Simulation summary

TASK run on Nb2V2N5 in Cm finished: near-Fermi-level density of states (DOS, window half-width ≈ 0.4 eV) = 0.366 states/eV per atom
DFT (PBEsol) run on tetragonal Mg₃Ni₄Sc in P4/mmm, tetragonal, Vac_Mg⁰ (next to 5 Mg, 8 Ni and 1 Sc), 32 atoms per supercell (remark: doubtful: the average over energy may be far from the value at the Fermi level itself, and can even change the other way) finished: near-Fermi-level density of states (DOS, window half-width ≈ 0.4 eV) = 0.552 states/eV per atom